Simulation summary

Randomly placed Sc atoms on Al sites in scandium trialuminide [No. 221] (2.9 defects per 100 lattice sites, i.e. 4% of the Al sublattice) was studied in PBEsol, where its shortest Sc–Sc distance equals 2.92 Å, its closest Sc···Al contact equals 2.81 Å and its shortest Al–Al distance equals 2.83 Å.